Simulation summary

| crystal | symmetry | case | expt. | functional | remark | static dielectric constant |
|---|---|---|---|---|---|---|
| wurtzite GaP | P63mc | - | GaP (zinc blende, F-43m): static permittivity = 11.11 (300 K) | r2SCAN meta-GGA | - | 11.1 |
| indium disilicate | C2/m | - | - | GGA-PBEsol | - | 9.5 |
| BaSr2CdTe4 | Cmmm | - | - | GGA-PBEsol | doubtful | 21.8 |
| Bi4O7 | P-1 | (001) biaxial strain, ε = -1% | - | r2SCAN meta-GGA | - | 34.1 |
| ordered Mg0.75Hg0.25O | Imm2 | - | - | GGA-PBEsol | doubtful | 16.7 |
| Mg2Cd2S3Se | P3m1 | - | - | GGA-PBEsol | - | 8.3 |
| Zn2CdMgS4 | I-42m | +0.75% strain applied along the [110] axis | - | r2SCAN meta-GGA | - | 8.2 |
| AcCsF4 | P4/mmm | uniaxial ε_[001] = +3%, ε⊥ = 0 | - | GGA-PBEsol | - | 8.4 |
| CuPN2 | I-42d | - | - | r2SCAN+D3(BJ) | - | 10.2 |
| CdB2GeO6 | R-3 | - | - | r2SCAN meta-GGA | - | 9.2 |
| Sr2AlNbO6 | Fm-3m | -0.8% uniaxial strain along [110] | unstrained Sr2AlNbO6 (Fm-3m): static permittivity = 19 (ceramic, at 8.3 GHz, sintered in oxygen) | r2SCAN meta-GGA | - | 25.2 |
| AgLaSrS3 | C2/m | - | - | GGA-PBEsol | doubtful | 16.3 |
| KBrCl2 | R-3m | - | - | GGA-PBEsol | - | 13.9 |
| RaP2O6 | P-31m | fixed RaAs2O6 cell | - | r2SCAN meta-GGA | - | 15.9 |
| Li7O2Cl3 | I4/mmm | - | - | GGA-PBEsol | - | 16.6 |
| lanthanum yttrium oxide | P-6m2 | - | LaYO3 (Pnma): static permittivity = 29 (film, La2O3 and Y2O3 combined 1:1) | r2SCAN+D3(BJ) | - | 13.5 |